Computed values

Task: estimate the r2SCAN result for nitrogen on the carbon site (N_C) in hexagonal Sr2Sc2CAs2 [No. 187] (1 in 4).
Answer: substitution energy -2.66 eV